Calculated properties

| Compound | Symmetry | System | Theory | Result |
|---|---|---|---|---|
| ScAl7N8 | Cm | self-trapped hole | r²SCAN | self-trapping energy 0.41 eV; level position above the VBM 1.03 eV; energy cost of the lattice distortion 0.62 eV |
| orthorhombic yttrium chromium boride YCrB4 | Pbam | (100) slab, top layer B (out of YCrB2), then B, YCrB (out of YCrB2) and B | r²SCAN | B surface-atom displacement along the outward normal, referenced to the slab center -0.32 Å |
| cubic YNi4In intermetallic | F-43m | (110) slab, top layer 2 Ni, then YNi2In and, on the other side, top layer YNi2In, then 2 Ni | r²SCAN | average surface energy of the two slab faces 1.76 J/m^2; mean tensile surface stress τ (in-plane average) 1.6 N/m |
| olivine-type sodium tetrachlorozincate | - | (110) slab, top layer 2 Cl, then ZnCl | r²SCAN | calculated surface electronic gap 4.57 eV |